Simulation summary

triclinic ordered HfPtZn<sub>0.25</sub>Cd<sub>0.75</sub> (space group P-1, no. 2) by r²SCAN => Cd–neighbour distance averaged over the 12 closest atoms 2.984 Å
orthorhombic AgAu<sub>2</sub>Cd<sub>2</sub>MgY<sub>3</sub> (space group Amm2, no. 38) by r²SCAN => Cd–neighbour distance averaged over the 12 closest atoms 3.189 Å
monoclinic Ag<sub>2</sub>Au<sub>4</sub>Cd<sub>3</sub> (space group C2/m, no. 12) by r²SCAN => Cd–neighbour distance averaged over the 12 closest atoms 2.962 Å
orthorhombic CdCu<sub>3</sub>Mg<sub>2</sub>Y<sub>3</sub> (space group Amm2, no. 38) by r²SCAN => Cd–neighbour distance averaged over the 12 closest atoms 3.088 Å